Simulation summary

Crystal  Space group  Functional  Remark  Mixing energy relative to TiAl4 and TaAl4 in the R-3m structure [meV/atom]
TaTiAl8  P2/m  LAK  doubtful: it includes the strain energy of another functional's geometry  -3.247